Simulation summary

hexagonal In3Ta3O6(BO3)2 in P-62m / r²SCAN / refractive index for light polarized perpendicular to the c axis 2.300 / refractive index for light polarized along the c axis 2.354
triclinic AlPSe3S in P1 / r2SCAN and r2SCAN+rVV10 / refractive index for light polarized at θ = 70° from z and φ = 67° from x 2.367 / refractive index for light polarized at θ = 77° from z and φ = 162° from x 2.409 / refractive index for light polarized at θ = 24° from z and φ = −76° from x 2.445
orthorhombic MgCdSe2 (magnesium cadmium selenide) in Pmc21 / r2SCAN and r2SCAN+rVV10 / na 2.262 / refractive index nb (E ∥ b) 2.253 / refractive index for light polarized along the c axis 2.273
orthorhombic CdC2H3PO3·H2O in Pmn21 / r2SCAN and r2SCAN+rVV10 / na 1.615 / refractive index nb (E ∥ b) 1.689 / refractive index for light polarized along the c axis 1.717